First-principles data

| Compound | Space group | Functional | Surface energy [J/m2] |
|---|---|---|---|
| MnCo<sub>5</sub>Ga<sub>4</sub> (10-11) surface | R-3m, rhombohedral | DFT (r2SCAN) | 2.06 |